Relaxed structures from a DFT study of Ru(EtCp)2 adsorbed on GaN(0001), with NH2 on three in four of the top Ga atoms and NH3 on the rest

They can include metastable forms and reference structures, such as a clean host or a free molecule. Learned potentials proposed many of the starting structures, and made any amorphous part.

A slab (C14Ga48H54N60Ru), relaxed in r2SCAN+rVV10 with the first 57 atoms held:
177
Lattice="11.0056 0 0 -5.5028 9.5311 0 0 0 36" pbc="T T F"
H 1.828 0.011 5
H -0.904 1.588 5
H 1.828 3.165 5
H 7.331 3.188 5
H 4.598 4.766 5
H 7.33 6.342 5
H 1.827 6.365 5
H -0.904 7.942 5
H 1.828 9.52 5
N 7.339 0.003 6.02
N 4.586 1.588 5.954
N 10.085 1.588 6.02
N 1.836 3.18 6.02
N 7.339 3.174 6.02
N -0.917 4.766 5.954
N 4.582 4.766 6.02
N -3.667 6.357 6.02
N 1.836 6.351 6.02
N -0.921 7.942 6.02
N 4.586 7.943 5.954
N -3.667 9.528 6.02
Ga 3.708 0.068 6.603
Ga 0.917 1.588 6.64
Ga 6.341 1.589 6.604
Ga 3.708 3.109 6.603
Ga -1.795 3.245 6.604
Ga 0.839 4.766 6.603
Ga 6.42 4.766 6.64
Ga -1.795 6.286 6.603
Ga 3.708 6.422 6.603
Ga 0.917 7.943 6.64
Ga 6.342 7.943 6.603
Ga 3.708 9.463 6.604
N 3.668 0 8.56
N 9.171 0 8.56
N 0.917 1.589 8.56
N 6.42 1.589 8.56
N -1.834 3.177 8.56
N 3.668 3.177 8.56
N 0.917 4.766 8.56
N 6.42 4.766 8.56
N -1.834 6.354 8.56
N 3.668 6.354 8.56
N -4.586 7.943 8.56
N 0.917 7.943 8.56
Ga 1.834 0 9.198
Ga 7.337 0 9.198
Ga -0.917 1.589 9.198
Ga 4.586 1.589 9.198
Ga 1.834 3.177 9.198
Ga 7.337 3.177 9.198
Ga -0.917 4.766 9.198
Ga 4.586 4.766 9.198
Ga -3.668 6.354 9.198
Ga 1.834 6.354 9.198
Ga -0.917 7.943 9.198
Ga 4.586 7.943 9.198
N 1.836 0.004 11.144
N -0.912 1.587 11.137
N 4.587 1.587 11.147
N 1.83 3.173 11.136
N 7.337 3.184 11.137
N -0.919 4.767 11.146
N 4.593 4.765 11.136
N 1.831 6.361 11.136
N 7.334 6.354 11.144
N -0.915 7.94 11.145
N 4.587 7.944 11.146
N 1.829 9.529 11.137
Ga 9.164 0.005 11.781
Ga 0.917 1.588 11.802
Ga 6.428 1.593 11.783
Ga 3.665 3.182 11.776
Ga 9.171 3.17 11.782
Ga 0.923 4.768 11.776
Ga 6.421 4.766 11.805
Ga 3.666 6.348 11.776
Ga -1.84 6.356 11.792
Ga -4.581 7.947 11.79
Ga 0.916 7.945 11.805
Ga -1.833 9.526 11.792
N 9.156 0.006 13.721
N 0.918 1.588 13.741
N 6.434 1.6 13.724
N 3.663 3.186 13.714
N 9.174 3.164 13.723
N 0.926 4.771 13.714
N 6.422 4.768 13.745
N 3.663 6.344 13.713
N -1.845 6.351 13.747
N 0.916 7.945 13.745
N -4.584 7.954 13.744
N -1.826 9.525 13.747
Ga 4.593 1.603 14.285
Ga -0.909 4.755 14.288
Ga 4.57 7.94 14.279
Ga 1.841 0.015 14.404
Ga 7.325 0.003 14.402
Ga -0.911 1.577 14.394
Ga 1.832 3.184 14.387
Ga 7.346 3.189 14.402
Ga 4.585 4.763 14.395
Ga 1.837 6.357 14.395
Ga 7.32 6.356 14.407
Ga -0.91 7.928 14.406
N 7.18 0.078 16.316
N 1.988 0.161 16.306
N 10.096 1.421 16.307
N 4.659 1.692 16.274
N 1.73 3.197 16.299
N 7.48 3.28 16.316
N -0.852 4.662 16.28
N 4.621 4.665 16.306
N 1.904 6.434 16.309
N 7.118 6.41 16.31
N -0.851 7.728 16.308
N 4.458 7.937 16.266
H 4.701 2.695 16.544
H -0.006 4.117 16.541
H 3.564 7.476 16.528
H 5.505 1.178 16.577
H 1.825 2.212 16.558
H -1.719 4.194 16.593
H 5.408 5.254 16.591
H 1.001 6.826 16.591
H 5.244 7.402 16.645
H 4.483 8.923 16.571
H 8.037 0.453 16.714
H 3.807 1.271 16.651
H -0.072 1.856 16.687
H 9.346 1.99 16.693
H 7.373 2.349 16.712
H 2.558 3.626 16.704
H 6.673 3.78 16.681
H 3.821 5.142 16.711
H 1.886 5.498 16.705
H -0.778 5.612 16.652
H -3.655 7.315 16.701
H -1.744 7.471 16.71
H 1.64 8.665 16.692
H -2.828 9.057 16.695
H 7.615 5.701 16.837
H -0.483 8.511 16.837
H 1.139 0.08 16.855
H 2.488 1.605 18.435
H 10.1 0.376 18.547
H 6.116 7.579 18.803
H 5.35 0.217 18.9
H 3.7 6.831 18.936
H -2.36 8.5 18.927
H 4.817 5.474 19.142
H 0.076 8.032 19.26
C 2.533 1.623 19.513
C 10.17 0.289 19.622
C 4.473 6.412 19.585
C -0.364 8.961 19.629
C 5.631 7.397 19.768
C -1.871 8.812 19.857
H 1.703 3.639 20.023
C 3.005 0.55 20.336
H 9.34 2.252 20.313
C 5.183 8.698 20.349
C 2.109 2.695 20.355
H 6.394 6.954 20.414
H 4.006 6.182 20.545
C 9.768 1.291 20.557
H -2.058 8.016 20.584
H 0.144 9.234 20.556
Ru 0.902 0.924 20.773
C 2.871 0.976 21.698
C 2.318 2.294 21.71
C 5.088 9.02 21.742
C 10.028 0.796 21.871
H 3.148 0.395 22.565
H 2.098 2.882 22.588
H 5.39 8.377 22.555
H 9.833 1.316 22.796

The free adsorbate (C14H18Ru), relaxed in r2SCAN+rVV10:
33
C14H18Ru
Ru 1.13 -0.179 0.411
C 1.449 1.632 -0.751
C 0.25 1.774 0.02
C -1.114 2.07 -0.511
C -1.362 3.574 -0.648
C 0.625 1.69 1.4
C 2.038 1.492 1.478
C 2.549 1.456 0.144
H 1.506 1.656 -1.829
H -1.235 1.586 -1.485
H -1.864 1.63 0.151
H -1.267 4.072 0.318
H -2.362 3.774 -1.038
H -0.635 4.026 -1.326
H -0.052 1.767 2.238
H 2.617 1.39 2.382
H 3.582 1.322 -0.136
C 0.139 -1.883 1.328
C -0.291 -1.768 -0.034
C -1.7 -1.625 -0.507
C -2.377 -2.982 -0.712
C 0.871 -1.927 -0.857
C 2.004 -2.132 -0.011
C 1.55 -2.105 1.343
H -0.503 -1.815 2.194
H -2.267 -1.034 0.218
H -1.712 -1.061 -1.444
H -2.395 -3.549 0.22
H -1.837 -3.576 -1.451
H -3.405 -2.861 -1.057
H 0.881 -1.897 -1.936
H 3.021 -2.283 -0.337
H 2.165 -2.232 2.221
